- Pt(111)/wz-Al0.67Sc0.33N(0001)/Pt(111) heterostructure under short-circuit conditions, 8 cation planes thick, ordered alloy with zigzag chains of the rarer cation, fcc Pt strained to fit the film, abrupt single-domain model, with Ru in place of the metal of the electrode's first plane at its top interface, polarized away from the top interface, planes counted from the interface that the polarization points away from: r²SCAN+rVV10 (remark: not checked against measurements; an electrode reconstructed) out-of-plane polar cation–anion displacement in cation layer 7 0.52 Å, out-of-plane polar cation–anion displacement in cation layer 8 0.58 Å